zircon scandium vanadate, Fe_V, 12.5% Fe / r2SCAN / net spin moment of the cell: 3 μB / largest spin moment on one atom: 2.173 μB
MnCo3Se4 (P-43m) / optPBE-vdW / density of states within about 0.4 eV of the Fermi level: 0.953 states/eV per atom / spin polarisation near the Fermi level: -1.78 % / largest spin moment on one atom: 1.634 μB
monoclinic Zn2Pt3O8 (No. 12) / r2SCAN / density: 9.259 g/cm³ / mean distance to the nearest neighbour: 1.999 Å / lattice constant a: 9.576 Å / lattice constant b: 6.038 Å / lattice constant c: 5.332 Å / β of the conventional cell: 100.9 °
Pt5CuP (P4/mmm), neutral Cu-on-Pt antisite (11-fold site), 28-atom cell / r2SCAN / mean outward shift of the defect site's first shell of neighbours: 0.018 Å / largest shift of a host atom: 0.076 Å
triclinic ordered Sn0.25Ge0.5625Si0.1875 (No. 1), Si_i[0], 32-atom cell / r2SCAN (remark: doubtful: a label or description may not fit the structure that was computed) / largest shift of a host atom: 2.524 Å
cubic AgPd7 (No. 225), Ag_Pd[0] (next to 12 Pd), 32-atom cell, Ag-rich / r2SCAN (remark: doubtful) / formation energy: -0.1 eV
hexagonal Co3La3Sb (No. 176) / SevenNet-0 (machine-learned potential) / shear modulus (Hill average): 14.65 GPa / Young's modulus (Hill average): 40.03 GPa / elastic constant C11: 58.52 GPa / elastic constant C12: 42.27 GPa / elastic constant C13: 38.25 GPa / elastic constant C33: 103.2 GPa
CuTa2O6 (P-1) / r²SCAN+rVV10 (remark: not the ground state) / theoretical widest gap near the Fermi level: 1.424 eV / theoretical gap between filled and empty levels: 1.236 eV; vs experimental value: CuTa2O6 (phase not stated): band gap = 2.4 eV